* NaCaSb [F-43m, no. 216]: r2SCAN+rVV10 net magnetization 0.00 μB/atom
* Gd2SnS5 [Pbam, no. 55]: r2SCAN net magnetization 0.00 μB/atom
* MgWOs2 [Fm-3m, no. 225]: r2SCAN net magnetization 0.00 μB/atom
* CaYRu2B4 [Pmn21]: r2SCAN net magnetization 0.00 μB/atom
* ScCuGa [Imm2, no. 44]: r2SCAN net magnetization 0.00 μB/atom
* Ca2Ge2ICl5 [P3m1]: r2SCAN net magnetization 0.00 μB/atom
* Cs2PoO3 [P6_3, no. 173]: r2SCAN net magnetization 0.00 μB/atom
* W4CoB [I422]: r2SCAN net magnetization 0.19 μB/atom
* (CH3OF)(HCl) [P2_1, no. 4]: r2SCAN+D4 net magnetization 0.00 μB/atom
* FeH3 [Pm-3m]: r2SCAN net magnetization 0.00 μB/atom
* orthorhombic LaScO3 [Pnma]: PBE net magnetization 0.00 μB/atom
* sodium metavanadate [R-3, no. 148]: r2SCAN net magnetization 0.00 μB/atom
* AgPtTe4 [P-3m1, no. 164]: r2SCAN+rVV10 net magnetization 0.00 μB/atom
* KCuCdSe2 [I-4m2, no. 119]: r2SCAN net magnetization 0.00 μB/atom
* D019 Mg0.25Cd0.75: r2SCAN net magnetization 0.00 μB/atom
* K2SbCl6 [P-1, no. 2]: r2SCAN net magnetization 0.00 μB/atom
* NaCuHfS3 [Cmcm, no. 63]: r2SCAN net magnetization 0.00 μB/atom
* Cs2NaVCl6 [Fm-3m, no. 225]: r2SCAN+rVV10 (remark: the magnetic order is undecided) net magnetization 0.20 μB/atom
* SrMnHf2O6 [Pmc2_1, no. 26]: r2SCAN net magnetization 0.00 μB/atom
* TiSi2O6 [P-1]: r2SCAN+rVV10 net magnetization 0.00 μB/atom
* La3CuMn4O12 [R32]: r2SCAN+U net magnetization 0.70 μB/atom
* MgPtO3 [R-3, no. 148]: r2SCAN+rVV10 net magnetization 0.00 μB/atom
* Mn3RhAl4 [Im-3m, no. 229]: r2SCAN net magnetization 1.19 μB/atom
* Rb2NaTaS4 [Fddd, no. 70]: r2SCAN net magnetization 0.00 μB/atom